amorphous In-Ga-Zn-O (In:Ga:Zn = 2:1:3), O atom (neighbours Ga at 1.82 Å (which has 5 O), In at 2.09 Å (5 O), In at 2.17 Å (5 O)), non-defective cell, melt-quench realization 2, spectrum broadened by 1 eV, photon energies calibrated using the experimental ZnO peak
functional: r²SCAN with a full core hole
remark: not checked against measurements; a learned potential made the glass
O K-edge XAS peak cross-section (1st of 4 peaks): 0.87 Mb
peak absorption cross section at the oxygen K edge (2nd peak out of 4): 0.82 Mb
O K-edge absorption cross section at the 3rd of 4 peaks: 0.56 Mb
σ_abs at the 4th of 4 O K-edge maxima: 0.47 Mb

amorphous InGaZnO4 (cooled at 270 K/ps), O atom (neighbours Zn at 1.90 Å (which has 4 O), Zn at 1.95 Å (4 O), In at 2.09 Å (5 O), Zn at 2.09 Å (5 O); 3.29 Å from the defect) at an O vacancy (charge 0; the missing O was bonded to 1 In, 1 Ga and 1 Zn; nearest metals Ga at 1.6 Å, In at 2.4 Å, Zn at 2.5 Å, Zn at 2.8 Å and In at 3.0 Å), 1 eV broadening, energy scale calibrated to ZnO's measured peak
functional: r²SCAN with half a core hole
remark: not checked against measurements; a learned potential made the glass; it may ionize in a larger cell
O K-edge XAS peak cross-section (1st of 4 peaks): 0.78 Mb
peak absorption cross section at the oxygen K edge (2nd peak out of 4): 0.80 Mb
O K-edge absorption cross section at the 3rd of 4 peaks: 1.12 Mb
σ_abs at the 4th of 4 O K-edge maxima: 0.59 Mb